crystal & symmetry & system & theory & remark & result \\
\hline
6-cation-layer (0001) free-standing slab of La₂O₃ in the hexagonal P-3m1 phase & - & 1 Y on La sites per 53 Å² surface cell, in the second cation layer, 2×2 supercell, bare, hkl referred to 3.9 × 3.9 × 6.1 Å & one-shot HSE06 on r²SCAN+rVV10 orbitals and geometries & not checked against measurements; the k-mesh can miss a band edge & ionization potential (IP) at the face nearest the dopants 6.33 eV; ionisation potential of the surface furthest from the dopants 6.31 eV; EEA at the dopant-side face 0.87 eV; far-side electron affinity 0.85 eV; calculated bandgap energy (counting any surface states) 5.5 eV \\
interstitial molecular N₂ in amorphous indium zinc oxide (In:Zn = 1:5) & - & adjacent to a void, where the charge 0 state is an N₂ molecule with no metal bound to either N, Fermi energy at the conduction band edge, relative to gaseous N₂ & DD-PBE0 & a learned potential made the glass; not checked against measurements; without dispersion; one site in one model; includes a lasting rearrangement of the glass & formation energy at charge 0 1.89 eV \\
adsorbed NH₂NH on Ru(0001) with preadsorbed CH₂CHCHCH₂ at 2.0 per nm² & - & surface cell area 1.02 nm² & RPBE//rev-vdW-DF2 & the same calculation in rev-vdW-DF2 missed its lab check on clean surfaces & formation energy ΔEf with respect to gaseous NH₃ and H₂ 1.64 eV; coverage-induced change in adsorption energy from the clean surface (positive if weaker) 0.55 eV \\
reaction IrCp(CO)2* + H* → Ir(CO)2* + CpH* on Ir(211) precovered with 5.5 H per nm² & - & surface cell area 1.82 nm² & r²SCAN+rVV10//rev-vdW-DF2 & the same calculation in rev-vdW-DF2 missed its lab check on clean surfaces' barriers; an adsorbate's ring lies on the surface, and has nearly left its metal; the barrier may be too low, as DFT didn't follow the whole path; only an estimate, as no saddle converged & activation energy relative to the separately adsorbed reactants 1.18 eV \\
the reaction Si3H8* + F* → SiH3SiH2SiH2* + HF* on Si-terminated tetragonal WSi2(112) precovered with 14.5 F per nm² & - & 1.24 nm² cell & rev-vdW-DF2 & this method missed its lab check on clean surfaces' barriers; the surface itself rearranges; the layer rearranges into a lower form than its reference; the layer rearranges into a higher form than its reference, and a lower one may exist; the layer has a lower arrangement that the search missed; may include a further rebuilding of the surface & reverse barrier referenced to the products adsorbed separately 1.83 eV \\
A-La₂O₃ & - & Ca_{La} & HSE06 & r2SCAN misplaces the host's 4f levels; the host's gap may be too narrow; not checked against measurements & E(+/-) - E_VBM 1.15 eV; E_CBM - E(+/-) 4.08 eV \\
amorphous ternary oxide containing indium and zinc in a mole ratio of 1 to 2 & - & O atom (bonded to 2 In and 2 Zn; 2.87 Å from the defect) at an O vacancy (charge +2; the missing O was bonded to 2 In and 2 Zn; nearest metals Zn at 2.2 Å, In at 2.5 Å, In at 2.6 Å, Zn at 2.7 Å and Zn at 3.1 Å) & r2SCAN & such values missed their lab check; a learned potential made the glass & electric quadrupole coupling constant C_Q of the O-17 nucleus 5.34 MHz; ηQ 0.13 \\
M-phase (P21/c) Hf₀.₅Zr₀.₅O₂ (111) film with 5 layers of metal ions and vacuum on both sides & - & alternating Hf/Zr layers, coverage of 3 NH₃ per 49 Å² surface cell on each side & one-shot HSE06 on r²SCAN+rVV10 orbitals and geometries & not checked against measurements; sensitive to the arrangement of H; the k-mesh can miss a band edge & χ (bulk CBM, two-surface average) -0.21 eV \\
clean (100) facet of the cubic polymorph of TaN (distorted structure) & - & C atom (bonded to H, C and S, and to Ta of the surface; one of 2 alike) of intact adsorbed thiophene, surface coverage 0.65 nm⁻² & PBEsol ΔSCF on r²SCAN+rVV10 geometries & not checked against measurements; the thin slab distorts; the surface is metastable, as it has a lower form; the slab is probably too thin, so it may be 0.4 eV off & core-level C 1s binding-energy shift (relative to C bonded to H, C and S in gaseous thiophene, after adding the adsorbate-free surface's work function) -2.63 eV \\
CO₂ adsorbate on a hydroxylated In₂O₃(111) surface (bixbyite structure) with a bridging OH coverage of 3.4 per nm² & - & 0.56 intact molecules per nm² & RPBE-D3//r²SCAN+rVV10 & not checked against measurements; a bond of the surface opens & ΔE_ads (negative means binding) -0.23 eV \\
aqueous conversion of [Sn(H3SiO4)(OH)(H2O)2] (seesaw, singlet, ligand bound by 1 O, protonated at O ×3) to [Sn(H4SiO4)(OH)2(H2O)] (seesaw, singlet, ligand bound by 1 OH, protonated at O ×3 and coordinated O) & - & balanced by liquid water; ligand, in any protonation state: silicate & PBE0-D3(BJ)/SMD//B3LYP-D4 with no outer waters & not checked against measurements & change in standard Gibbs free energy at 25 °C 15.0 kJ/mol \\
fourth transition state in the aqueous cleavage of the Si-P bond of SiF3-PH2 (a cluster model of phosphorus-doped silicon) by HF & - & 3 further explicit waters, etchant at 1 mol/L, associative path; at this point: Si-P breaks and H transfer & B3LYP-D4/C-PCM & - & silicon–phosphorus separation along the bond to the leaving group 2.938 Å; absolute value of the imaginary frequency 54 cm-1 \\
In-Ga-Zn oxide (amorphous, 3:1:1 metal atomic ratio) & - & In atom (bonded to 6 O; 3.67 Å from the defect) (the lower in shift of 2 such) at an O vacancy with one H 2.7 Å away (charge -1; as H on metal; the missing O was bonded to 2 In and 1 Ga; the metals nearest to the vacant site are In at 1.5 Å, Ga at 1.7 Å, In at 2.9 Å, Zn at 3.2 Å and In at 3.3 Å) & r2SCAN & not checked against measurements; a learned potential made the glass; metals trap two of the electrons, and in HSE06 such forms are almost never as stable as charge +1; includes a lasting rearrangement of the glass; without the cell's charged background, about 0.2 eV higher per unit of positive charge; with the core hole its sign may differ & initial-state In 1s core-level binding energy shift relative to the In average in the defect-free film -0.55 eV; In 1s binding energy shift without final-state effects, relative to the same atom in the absence of the defect -0.22 eV \\
monoclinic HfO₂ & P2₁/c & Os_{Hf}, charge 0, spin 1, about C1 symmetry, nucleus: O with 1 Os at 1.98 Å and 2 Hf at 2.07 to 2.09 Å, 1.98 Å from the atom with the most spin & DD-PBE0 on HSE06 geometries & - & isotropic hyperfine parameter a for ¹⁷O -2.15 MHz; anisotropic ¹⁷O hyperfine coupling constant b (A∥ = a + 2b) -4.04 MHz; nuclear quadrupole coupling constant of ¹⁷O -4.23 MHz; net spin within the atom's Voronoi cell 0.045 electrons \\
α-cristobalite SiO2(101) with 4.9 F per nm² & - & ligand transfer F* + HfCl4 → Cl* + HfFCl3, which hands Cl to a top Si atom (originally bonded to 3 O and 1 F), 1.63 nm² cell & r²SCAN+rVV10 & - & chlorine-silicon distance in the transition-state geometry, for the bond that forms 2.26 Å; hafnium-fluorine distance in the transition-state geometry, for the bond that forms 2.11 Å; interatomic Hf-Cl distance in the activated complex (bond cleaved by the reaction) 2.61 Å; interatomic F-Si distance in the activated complex (bond cleaved by the reaction) 1.86 Å; minimum possible magnitude of the TS imaginary frequency 33 cm-1 \\
ZrO₂ in the monoclinic P21/c phase, La substituting on 3.12% of cation sites and H on 1.56% of anion sites & - & stress-free, Zr₃₁LaO₆₃H SQS supercell, one configuration & r²SCAN+rVV10 & not checked against measurements & ΔE relative to the polar Pca2_1 phase -21.2 meV per formula unit \\